[DFT-r2SCAN] Li3Ag2F5 in Immm (remark: doubtful: it includes the strain energy of another functional's geometry): formation energy = -2.32 eV/atom